DFT results

- carborundum (#119), boron on the silicon site, doped with 3.7% boron and biaxially strained by +1% in the (001) plane: PBE a 3.133 Å, c lattice constant 4.320 Å, mean dopant–neighbour distance over the 4 closest atoms 1.778 Å, relative change in volume per atom -0.836 %
- In<sub>2</sub>Ga<sub>4</sub>N<sub>3</sub>As<sub>3</sub> (#156), carbon on the nitrogen site (site 3 of 3), 16.7% C doping: PBE+D3(BJ) electronic density of states near the Fermi level (within about 0.4 eV) 0.161 states/eV per atom
- Li<sub>4</sub>SrSe<sub>2</sub>Br<sub>2</sub> (#123), chlorine on the selenium site, substitution level 1/8: MACE-MPA-0 (machine-learned potential) substitution energy E<sub>sub</sub> -0.45 eV
- Pb2CGe (R3m): PBE+D3 electronic density of states near the Fermi level (within about 0.2 eV) 0.260 states/eV per atom, Fermi-surface average of v<sub>F</sub> 5.597 10⁵ m/s
- Sc<sub>3</sub>AlInN<sub>5</sub> (#63): PBE CBM effective mass 0.29 mₑ
- diamond cubic Si (Fd-3m), neutral Si vacancy, 32-atom cell, from the pure elements: GFN1-xTB (tight binding) formation energy 2.93 eV [lab value: Si (Fd-3m): vacancy formation energy 3.6 eV (error 0.2 eV)]
- lonsdaleite-type elemental tin (0001), 15.1 Å slab, dangling bonds saturated with H: PBE (remark: doubtful: it includes the strain energy of another functional's geometry) excess energy per unit surface area vs. the bulk and free H<sub>2</sub> molecules 0.383 J/m²
- HfZrTiCN<sub>2</sub> (#38): revTPSS (remark: doubtful: the k-mesh, or the interpolation on it, may be too coarse) electronic density of states near the Fermi level (within about 0.4 eV) 0.294 states/eV per atom
- distrontium copper trioxide (001) (#71), 18.8 Å thick layer: PBEsol average nearest-neighbor distance 2.122 Å, slab thickness between the outermost nuclei 16.36 Å, shortest nearest-neighbor distance 1.919 Å
- La2Ti2O7 (Cmc21), In substituting for Ti (site 2 of 2), 1 in 8: PBEsol net spin magnetisation per cell 1 μB, largest atomic spin magnetic moment 0.412 μB
- bcc Fe (Im-3m), (001) surface, 11.3 Å film: PBE average nearest-neighbor distance 2.447 Å, slab thickness between the outermost nuclei 9.996 Å, shortest nearest-neighbor distance 2.439 Å
- TaWS<sub>4</sub> (#51), two-dimensional crystal, thickness 1 layer: PBE+D3(BJ) theoretical band gap 0.00 eV
- wurtzite aluminum monophosphide (10-10), 13.4 Å thick layer: AM05 (remark: doubtful: it includes the strain energy of another functional's geometry) E<sub>surf</sub> 0.86 J/m²
- Ti4CN3 (R-3m), neutral C-on-N antisite (site 2 of 2), 32-atom cell, from the pure elements: SevenNet-0 (machine-learned potential) formation energy 1.39 eV
- CsRbPdCl<sub>6</sub> (#216): PBEsol CBM effective mass 0.77 mₑ
- rutile HfO2 (P42/mnm), (110) surface, 6.9 Å film: revPBE (remark: doubtful: it includes the strain energy of another functional's geometry) E<sub>surf</sub> 0.62 J/m²
- MoIr (#166), neutral carbon in an interstitial position, 32-atom supercell, Ir-rich conditions: PBEsol formation energy 0.76 eV
- In5P2AsSb2 (R3m), (11-20) surface, 8.7 Å film: PBEsol E<sub>surf</sub> 0.45 J/m²
- Y2Sc2InN5 (C2/m), (100) surface, 18.8 Å film: LDA theoretical band gap 0.00 eV
- nickel orthogermanate (#227): PBE (remark: doubtful) largest atomic spin magnetic moment 1.588 μB [lab value: ordered moment 2.2 μB (spinel, for Ni, neutron diffraction)]
- Al<sub>4</sub>PSbAs<sub>2</sub> (#82), neutral arsenic monovacancy (site 1 of 2), 32-atom simulation cell: PBEsol+D3(BJ) (remark: doubtful) net spin magnetisation per cell 0.331 μB, largest atomic spin magnetic moment 0.030 μB
- Ti3TaNb2C6 (P2/m): LDA (VWN) (remark: doubtful: it includes the strain energy of another functional's geometry) enthalpy of mixing ΔH<sub>mix</sub> from the P2/m end members TiTaC<sub>2</sub> and TiNbC<sub>2</sub> 0.616 meV atom⁻¹
- InGa2As3 (Cm), neutral As vacancy (next to 1 Ga and 3 In), under +0.8% of biaxial strain in the (10-10) plane ({211} on the underlying cubic axes), 24-atom cell: PBEsol (remark: doubtful) net spin magnetisation per cell 0.218 μB, largest atomic spin magnetic moment 0.017 μB
- CuGaTe2 (R-3m): PBE atomic volume 23.0 Å^3/atom